Simulation summary

lanthanum cobalt chloride La4CoCl5 (C2/m), (100) surface, slab thickness = 16.0 Å by OFR2 → ionization potential (IP) 2.50 eV
aluminum oxide Al2O3 (C2/c), (010) surface, slab thickness = 5.7 Å by PBEsol → ionization potential (IP) 7.05 eV
Ag2SiSe3 (Cmc2_1), (100) surface, slab thickness = 12.0 Å by HLE16 → ionization potential (IP) 6.96 eV
ordered Mg0.75Zn0.25O (Cm), (010) surface, slab thickness = 8.2 Å by MS-PBEl → ionization potential (IP) 5.41 eV
USbAsO6 (Cm), 2D sheet, 2 monolayers by HISS (remark: doubtful) → ionization potential (IP) 6.45 eV
cesium gadolinium telluride CsGdTe4 (P4/nbm), (100) surface, slab thickness = 13.5 Å by HSE06 → ionization potential (IP) 4.72 eV
InGa2BAs4 (R3m), (11-20) surface, slab thickness = 3.9 Å by PBEsol → ionization potential (IP) 5.33 eV
indium manganese zirconium sulfide In2MnZr2S6 (C2/m), (010) surface, slab thickness = 16.3 Å by HISS (remark: not the ground state) → ionization potential (IP) 5.52 eV
AgInSTe (Cc), (010) surface, 8.6 Å film by PBEsol → ionization potential (IP) 5.51 eV
ordered GeSe0.5Te0.5 (Cm), (010) surface, slab thickness = 4.0 Å by vdW-DF3-opt2 → ionization potential (IP) 5.13 eV
cesium gold fluoride CsAuF6 (R-3m), (11-20) surface, slab thickness = 4.0 Å by TM → ionization potential (IP) 8.52 eV
MgZnSe2 (Pmc21), (010) surface, 14.2 Å film by r2SCAN → ionization potential (IP) 6.11 eV